Simulation summary

compound	symmetry	system	method	remark	lattice thermal conductivity within one 100 nm grain (a) [W/(m K)]	lattice thermal conductivity within one 100 nm grain (b) [W/(m K)]	lattice thermal conductivity within one 100 nm grain (c) [W/(m K)]
magnesium chromium vanadium oxide (Mg$_2$CrV$_3$O$_8$)	No. 148	at 600 K	r2SCAN+U	-	8.6	8.6	9.1
calcium lanthanum indium selenide (Ca$_2$LaInSe$_4$)	No. 10	at 600 K	r2SCAN+rVV10	These force constants put the top of the spectrum at 230 cm⁻¹, where frozen waves give 243, so the fit is doubtful	0.91	0.98	0.79
silver palladium platinum sulfide (Ag$_2$PdPt$_3$S$_8$)	No. 10	at 600 K	r²SCAN	-	1.3	1.7	1.5
indium selenide (InSe$_3$)	No. 1	at 300 K	r2SCAN+rVV10	-	1.7	0.50	0.65
AgInGeSe4	I-4	at 300 K	r2SCAN+rVV10	-	0.94	0.94	1.2
SnSi$_2$O$_6$	No. 15	at 300 K	r²SCAN	-	5.9	6.0	11
PdMnTeO$_6$	No. 163	at 300 K	r2SCAN+U	-	9.6	9.6	3.7
RuPS	No. 14	at 300 K	r²SCAN	-	18	18	20
LaNiTeO6	#5	at T = 600 K	r2SCAN+U	-	2.8	2.8	2.5
KCdZn$_2$B$_2$O$_6$F	No. 163	at 300 K	r²SCAN	-	1.5	1.5	1.3
La6IrO12	R-3	at 600 K	r²SCAN	-	1.8	1.8	2.0
Sr3BN3	P4/mmm	at 300 K	r²SCAN	-	4.2	4.2	2.6
GaAsSeS$_3$	No. 1	at 300 K	r2SCAN+rVV10	-	2.2	2.3	2.8
CuAlGeS4	I-4	at 300 K	r²SCAN	-	3.2	3.2	4.5
magnesium nickel oxide (MgNi$_2$O$_3$)	No. 164	at 600 K	r2SCAN+U	-	8.4	8.4	5.5
BiB$_2$O$_4$F	No. 145	at 600 K	r²SCAN	-	1.2	1.2	2.1